{"formula": "hexagonal Zr₃PdNiCuAl₃", "sg": "P-6", "case": "neutral Zr interstitial, 27-atom supercell", "xc": "r2SCAN", "greatest distance moved by any host atom [Å]": 1.187}
{"formula": "rhombohedral Ag₆Al", "sg": "R-3", "case": "(11-20)-oriented surface, d_slab = 7.6 Å", "xc": "HSE06", "remark": "doubtful: it includes the strain energy of another functional's geometry", "surface energy σ [J m-2]": 0.96}
{"formula": "Ag3Te2", "sg": "P-421m", "case": "(001) surface, 20.5 Å film", "xc": "r2SCAN+SOC", "near-Fermi-level density of states (DOS, window half-width ≈ 0.2 eV) [states/eV per atom]": 0.649}
{"formula": "Sc2Se3", "case": "Cd substituting for Sc in a sheet, 1 in 14", "xc": "HSE06", "remark": "doubtful", "vacuum work function [eV]": 7.06}
{"formula": "CoCrP2", "sg": "P21/m", "case": "(010) surface, 10.7 Å film", "xc": "LDA", "remark": "doubtful: it includes the strain energy of another functional's geometry", "surface energy σ [J m-2]": 2.56}
{"formula": "orthorhombic KAs", "sg": "P2₁2₁2₁", "case": "neutral K vacancy (5-fold site), 32-atom simulation cell, K-rich chemical potentials", "xc": "HSE06", "remark": "doubtful: it includes the strain energy of another functional's geometry", "energy of formation [eV]": 1.68}
{"formula": "CrCoP", "sg": "Pnma", "case": "(001) surface, 6.6 Å film", "xc": "PBEsol+DMFT", "theoretical E_gap [eV]": 0.00}
{"formula": "cubic Mo₃Cu", "sg": "Pm-3n", "xc": "PBEsol", "atomic volume [Å3/atom]": 14.3}